{"compound": "Ti₄NbZr₂HfSi₈", "space_group": "Pmm2, No. 25", "method": "LDA (VWN)", "remark": "doubtful: it includes the strain energy of another functional's geometry", "E_mix (ref. Zr₃NbTi₄Si₈ and Hf₃NbTi₄Si₈, both Pmm2) [meV per atom]": 1.124}